Calculated properties

DD-RSH-CAM predicts that ScMgNO (Pmma) has a calculated bandgap energy of 4.0 eV.
HISS predicts that CuPt2Mo (Pmmm) has a calculated bandgap energy of 0.0 eV.
r2SCAN+D3(BJ) gives chalcopyrite AlCuSe2 (I-42d) a calculated bandgap energy of 1.5 eV. Experimentally, AlCuSe2 (I-42d) has a band gap of 2.7 eV (chalcopyrite, 298 K).
HSE12s predicts that VTaSc6O2 (Fm-3m) has a calculated bandgap energy of 0.0 eV.